Calculated properties

Compound, Symmetry, System, Functional, Remark, Ionisation energy [eV]
F6KLiRh, "P312, No. 149", "(11-20) facet, thickness t = 10.5 Å", HISS, -, 8.7
BaO4Te, "P21/c, No. 14", "(001) facet, thickness t = 20.3 Å", sX-LDA, -, 6.7
ZnPS3, -, sheet, HISS, -, 7.6
Mg3O8V2, "R-3m, No. 166", "(0001) facet, thickness t = 9.1 Å", MS2, -, 7.1
B2O6U, "C2, No. 5", "2D sheet, 3L", mBEEF, -, 8.5
GdAlO3 perovskite, Pnma, "(100) surface, 10.6 Å film", DFT-r2SCAN, -, 6.4
Hg2ZnO3, Cmc21, "(100) surface, 10.5 Å film", DFT-r2SCAN, -, 5.3
CoLaO6Po, "P312, No. 149", "(11-20) facet, thickness t = 5.2 Å", HISS, -, 7.3
CaP2Zr, -, "(11-20)-oriented slab, thickness ≈ 9 Å, indices referred to the ordered cell, Mg substituted for the outermost Ca", HSE12s+SOC, -, 4.6
Pb4S2Se3Sn, "Cm, No. 8", "(010) facet, thickness t = 8.5 Å", DFT-PBEsol, -, 4.5
CuO2Sc, -, "(11-20)-oriented slab, t ≈ 10 Å, outermost Sc atoms replaced with In", DFT-HSE06, -, 5.0
ordered In0.8Ga0.2P0.2As0.8, "Cm, No. 8", "(010) facet, thickness t = 6.3 Å", HISS, -, 5.6
CaF12Sb2, -, "neutral vacancy on the fluorine sublattice (site 5 of 6) in a sheet, 30-atom simulation cell", DFT-r2SCAN, doubtful, 8.2
TlNO2, P3121, "(10-10) surface, 15.9 Å film", DFT (LDA), "doubtful: the cells may differ in a second way, such as a distortion that only some of them made, so their differences needn't come from the stated change", 5.3
β-Cl3CrRb, -, "(110) facet, thickness t = 12.0 Å", GAM, not the ground state, 4.0
AlPS4, "C2/m, No. 12", "2D sheet, 2L", rVV10, -, 6.3